{"compound": "hydrogen-transfer step HCOOH* + Me-amd* → HCOO* + HMe-amd* over Ru(10-15)", "system": "HMe-amd: N,N'-dimethylacetamidine, Me-amd: N,N'-dimethylacetamidinate", "method": "rev-vdW-DF2", "remark": "this method missed its lab check", "activation barrier with respect to the separately adsorbed reactants [eV]": 0.68}
{"compound": "reaction Mo(N(CH3)2)* + O* → Mo(CH3NCH2)* + OH* on Mo(110)", "method": "optB88-vdW//rev-vdW-DF2", "remark": "the same calculation in rev-vdW-DF2 missed its lab check", "activation barrier with respect to the separately adsorbed reactants [eV]": 1.61}